Calculated properties

At the PET-OMAD-S (machine-learned potential) level, MgZn3Hg2Te2Se4 (Cm) shows a Hill shear modulus of 16.92 GPa, a Young's modulus (Voigt–Reuss–Hill average) of 45.60 GPa, a highest Gamma-point phonon wavenumber of the calculated cell of 305.1 cm⁻¹, a Voigt-Reuss-Hill Poisson ratio ν_VRH of 0.347, a vL (polycrystal) of 3.433 km s⁻¹ and a shear sound speed (polycrystalline) of 1.660 km s⁻¹.
According to hybrid DFT (HSE06), In2Ga2P2AsSb (C2) (1 + 1 superlattice) has a formation energy per atom of -0.3 eV atom⁻¹.
At the hybrid DFT (HSE06) level, TaRuGe (Pnma) shows a theoretical energy gap of 0.0 eV.
According to EAM (force field), FePtNi (P-6m2) has a cell volume per atom of 12 Å³ per atom.
According to DFT-PBEsol, MoCoRhAl3 (P4/mmm) (superlattice with 1/1 periodicity) has a formation energy per atom of -0.5 eV atom⁻¹.
According to DFT (r2SCAN), ZrTiIr4Cu2 (P4/mmm) (superlattice with 1/1 periodicity) (remark: doubtful: the average over energy may be far from the value at the Fermi level itself, and can even change the other way) has a density of states within about 0.4 eV of the Fermi energy of 0.701 states/eV per atom.
According to OFR2, Pt2TeSeS2 (P3m1) (2 + 2 superlattice) has a density of states within about 0.4 eV of the Fermi energy of 0.242 states/eV per atom.
According to DFT-PBEsol, CaZnBiH (P3m1) has a formation energy per atom of -0.4 eV atom⁻¹.
At the DFT-PBEsol level, ScTlCu2O4 (P-3m1) (superlattice with 1/1 periodicity) shows a formation energy per atom of -1.5 eV atom⁻¹.
At the Stillinger-Weber (force field) level, Hg2SeS (P-4m2) (2 + 2 superlattice) shows a Hill shear modulus of 21.22 GPa, a Young's modulus (Voigt–Reuss–Hill average) of 56.88 GPa, a Voigt-Reuss-Hill Poisson ratio ν_VRH of 0.340, a vL (polycrystal) of 3.309 km s⁻¹, a shear sound speed (polycrystalline) of 1.629 km s⁻¹ and an elastic Debye temperature θD of 182.4 K.
According to DFT (r2SCAN), YSeS (Pmmn) (2 + 2 superlattice) has a hole effective mass mh* harmonically averaged over directions of 0.460 m₀ and a median energy of optical transitions of 5.436 eV.
According to DFT-PBEsol, ZnCd5Se2Te4 (P3m1) has a cell volume per atom of 31 Å³ per atom.
According to DFT (LDA), Pt2Pd2SiGe (P4/nmm) (superlattice with 2/2 periodicity) (remark: doubtful: it includes the strain energy of another functional's geometry) has a formation energy per atom of -0.5 eV atom⁻¹.
At the HSE06+D3(BJ) level, an atomically thin sheet of Ni2AsSe2 (bilayer, 180° twist, Se on top of As) shows a density of states within about 0.2 eV of the Fermi energy of 0.290 states/eV per atom.
According to DFT (r2SCAN), TaNbPt (Fmmm) has a theoretical energy gap of 0.0 eV.
According to DFT (r2SCAN), TiW (Pm-3m) has a unit cell dimension a of 3.169 Å, a D_calc of 12.09 g/cm³, an avg. NN distance rNN of 2.745 Å and an average distance from Ti to its 8 nearest neighbors of 2.745 Å.
At the PET-OMat-S (machine-learned potential) level, Hf4Co2NiPd (Pmm2) (2 + 2 superlattice) shows a formation energy per atom of -0.5 eV atom⁻¹.
According to r²SCAN+rVV10, TiSe2 (R-3m) has a density of states within about 0.4 eV of the Fermi energy of 0.291 states/eV per atom.
At the PET-OMat-S (machine-learned potential) level, Hf2Sc4CuAu (Pmmm) (superlattice with 1/1 periodicity) shows a Hill shear modulus of 36.76 GPa, a Young's modulus (Voigt–Reuss–Hill average) of 95.74 GPa, a Voigt-Reuss-Hill Poisson ratio ν_VRH of 0.302, a vL (polycrystal) of 4.040 km s⁻¹, a shear sound speed (polycrystalline) of 2.151 km s⁻¹ and an elastic Debye temperature θD of 260.0 K.
According to DFT-PBEsol, Rh4Co2Al3Pt3 (Cmmm) (superlattice with 1/1 periodicity) has a cell volume per atom of 13 Å³ per atom.
According to SCAN, Ca2Mg4Se3S3 (P2/m) (superlattice with 1/1 periodicity) has a cell volume per atom of 21 Å³ per atom.
According to hybrid DFT (HSE06), beta-cristobalite-type germanium oxide (I-42d) has a theoretical energy gap of 5.9 eV. Experiment gives GeO2 (amorphous) an optical gap of 5.6 eV (absorption edge, fused glass).
At the MVS level, Nd2CdHg (P4/mmm) (superlattice with 1/1 periodicity) shows a magnetic moment per atom of 1.9 μB per atom.
At the DFT-PBEsol level, Hf2Fe7 (C2/m) shows a D_calc of 10.63 g/cm³, an avg. NN distance rNN of 2.488 Å, a unit cell dimension a of 4.747 Å, a b lattice parameter of 8.228 Å, a unit-cell parameter c of 6.190 Å and a β angle of the conventional unit cell of 104.9 deg.
At the PBEsol+DMFT level, Co4CuAg (P4/nmm) (2 + 2 superlattice) shows a largest local d moment surviving at long times in the paramagnet of 1.030 μB, a highest instantaneous on-site magnetic moment of the d electrons of 1.673 μB and a quasiparticle mass enhancement 1/Z of 2.874.
At the DFT (r2SCAN) level, SrCaMg4In2O2 (P4/mmm) (superlattice with 2/2 periodicity) shows a D_calc of 4.130 g/cm³, an avg. NN distance rNN of 2.464 Å, a unit cell dimension a of 4.476 Å, a unit-cell parameter c of 19.52 Å, an average distance from Ca to its 2 nearest neighbors of 2.357 Å and an average distance from Sr to its 2 nearest neighbors of 2.525 Å.
At the MACE-MPA-0 (machine-learned potential) level, TiCo3 (I4/mmm) shows a formation energy per atom of -0.2 eV atom⁻¹.
At the LAK level, CuAsSe (Pnma) shows a density of states within about 0.4 eV of the Fermi energy of 0.111 states/eV per atom.
At the rev-vdW-DF2 level, HfZrTi2Te8 (P21/m) (2 + 2 superlattice) (remark: doubtful: the k-mesh, or the interpolation on it, may be too coarse) shows a density of states within about 0.4 eV of the Fermi energy of 0.460 states/eV per atom.
At the SCAN level, YbPd2Pt (P4/mmm) shows a R(589 nm) of 55.16 %, a 589 nm refractive index of 2.985, a k (589 nm) of 3.279, a 193 nm refractive index of 1.557 and a k (193 nm) of 2.046.
According to hybrid DFT (HSE06), Ta2NiRh (P2/m) (superlattice with 2/2 periodicity) has a density of states within about 0.4 eV of the Fermi energy of 0.606 states/eV per atom.
According to r²SCAN+SOC, Ta2WAl (P4/mmm) has a density of states within about 0.4 eV of the Fermi energy of 0.502 states/eV per atom.